{"formula": "amorphous-phase InGaZnO4", "case": "O atom (neighbours Ga at 1.85 Å (which has 4 O), Zn at 2.01 Å (4 O), Ga at 2.09 Å (5 O), Zn at 2.21 Å (5 O); 3.75 Å from the defect) at an O vacancy (charge 0; the missing O was bonded to 2 In and 1 Zn; nearest metals In at 1.8 Å, In at 1.8 Å, Zn at 2.9 Å, Zn at 3.4 Å and Ga at 3.6 Å), 1 eV broadening, energy scale calibrated to ZnO's measured peak", "xc": "r2SCAN with half a core hole", "remark": "such values missed their lab check; a learned potential made the glass", "O K-edge absorption threshold (taken at a cross-section of 0.25 Mb) [eV]": 532.14, "intensity-weighted mean energy of the O K-edge absorption (528–548 eV) [eV]": 539.06, "X-ray absorption peak energy Ep (O K edge, 1st of 3 peaks) [eV]": 534.5, "position of the 2nd of 3 oxygen K-edge absorption peaks [eV]": 539.1, "energy of the 3rd of 3 absorption maxima at the oxygen K edge [eV]": 546.7}